Simulation summary

At the perturbation theory (r2SCAN) level, AlAuCuGaTe4 [No. 82] (temperature: 600, bands: hse06, carriers: holes, doping: 19) shows an electronic relative permittivity εel provided to AMSET of 11.2.
At the perturbation theory (r2SCAN) level, NaSbSnZn [No. 19] (temperature: 600, bands: hse06, carriers: holes, doping: 19) shows an electronic relative permittivity εel provided to AMSET of 17.3.
At the perturbation theory (r2SCAN) level, GeO4Po [No. 88] (temperature: 900, bands: hse06, carriers: electrons, doping: 19) shows an electronic relative permittivity εel provided to AMSET of 5.6.
At the perturbation theory (r2SCAN) level, SeSn2Te [No. 26] (temperature: 900, bands: hse06, carriers: electrons, doping: 19) shows an electronic relative permittivity εel provided to AMSET of 18.4.
According to perturbation theory (r2SCAN), Ag2Se4TiZn [No. 121] (temperature: 600, bands: hse06, carriers: holes, doping: 19) has an electronic relative permittivity εel provided to AMSET of 8.3.
According to perturbation theory (r2SCAN), SSeSn2 [No. 31] (temperature: 900, bands: hse06, carriers: holes, doping: 19) has an electronic relative permittivity εel provided to AMSET of 12.2.
At the perturbation theory (r2SCAN) level, Ga2GeS [No. 122] (temperature: 900, bands: hse06, carriers: holes, doping: 19) shows an electronic relative permittivity εel provided to AMSET of 11.1.
According to perturbation theory (r2SCAN), pyrite-type MgTe2 [No. 205] (temperature: 600, bands: hse06, carriers: holes, doping: 19) has an electronic relative permittivity εel provided to AMSET of 8.8.